compound, space group, theory, hydrostatic bulk modulus [GPa]
ZrSi64, No. 215, r2SCAN meta-GGA, 96.7